First-principles data

ordered Sn0.5Ge0.5Se0.25Te0.75 (Cm, no. 8) by PET-OMat-S (machine-learned potential) => volume per atom 29.7 Å³ per atom
AgIn3 (P63/mmc, no. 194), nickel at the silver position, substitution level 1/6 by GGA-PBEsol => a-axis lattice constant 8.809 Å, lattice constant c 3.031 Å, average distance from the dopant site to its 8 nearest neighbors 2.776 Å, change in average atomic volume -2.188 %